Compound; Space group; Case; Functional; Remark; E_surf [J/m2]
Zr6CN2; P-31m; (10-10) surface, 19.6 Å film; LDA; doubtful: it includes the strain energy of another functional's geometry; 2.19
IrPdSi2; P21/m; (110) surface, 8.8 Å film; optB86b-vdW; doubtful: it includes the strain energy of another functional's geometry; 2.16
CdAs2; P4_12_12; (001)-oriented surface, d_slab = 20.6 Å; PBEsol; -; 0.34
Ta8Ru; I4/mmm; (110) surface, 6.9 Å film; HSE06; doubtful: it includes the strain energy of another functional's geometry; 2.89
Ir4Al; I4/m; (101) surface, 9.7 Å film; PBEsol; -; 3.10
BaCa2P2; P-3m1; (10-11)-oriented surface, d_slab = 10.8 Å; HSE06; -; 0.48
La3ZnN; R-3c; (11-20) surface, 10.6 Å film; SevenNet-l3i5 (machine-learned potential); -; 0.39
RuNi2Cu2; R-3m; (10-11)-oriented surface, d_slab = 4.4 Å; rev-vdW-DF2; doubtful: it includes the strain energy of another functional's geometry; 2.40
Hg4ZnSe2Te3; Imm2; (100)-oriented surface, d_slab = 8.9 Å; vdW-DF3-opt1; doubtful: it includes the strain energy of another functional's geometry; 0.26
Ta4Rh5In; P4/mmm; (110)-oriented surface, d_slab = 8.1 Å; r²SCAN+rVV10+SOC; doubtful: it includes the strain energy of another functional's geometry; 2.78
PtPdNi2; R-3m; (11-20)-oriented surface, d_slab = 6.6 Å; r²SCAN; -; 1.95
CoSeS; P2_13; (001)-oriented surface, d_slab = 11.1 Å; PBEsol; -; 0.56
ZrAu; P4/nmm; (001)-oriented surface, d_slab = 12.6 Å; PBEsol; -; 2.28
Cs2MnF2Cl4; I4/mmm; (100)-oriented surface, d_slab = 13.8 Å; r²SCAN; -; 0.12
TaNbC2; I4_1/amd; (001)-oriented surface, d_slab = 8.9 Å; vdW-DF; doubtful: it includes the strain energy of another functional's geometry; 1.49
AgCu5; Amm2; (010)-oriented surface, d_slab = 6.6 Å; EAM (force field); -; 1.30
Pt4Pd4Bi; I4/mmm; (100)-oriented surface, d_slab = 8.5 Å; HISS; doubtful: it includes the strain energy of another functional's geometry; 1.49
CsKC2; Pnma; (010) surface, 8.8 Å film; PET-MAD-S 1.6+D3(BJ) (machine-learned potential); -; 0.40
CsH; P6_3/mmc; (10-10)-oriented surface, d_slab = 18.6 Å; PBEsol; -; 0.19
3R-CaGe2; -; (11-20)-oriented surface, d_slab = 5.9 Å; PBEsol; -; 0.95
V8Au; I4/mmm; (100)-oriented surface, d_slab = 8.9 Å; MACE-MPA-0 (machine-learned potential); -; 2.58
HgZn2SSe2; Cm; (010)-oriented surface, d_slab = 6.0 Å; r²SCAN+D4+SOC; doubtful: it includes the strain energy of another functional's geometry; 0.47
ScZrRuCo; F-43m; (110)-oriented surface, d_slab = 4.5 Å; PBEsol; -; 1.93
Ta4Rh5; I4/mmm; (100)-oriented surface, d_slab = 16.8 Å; r²SCAN+SOC; doubtful: it includes the strain energy of another functional's geometry; 2.78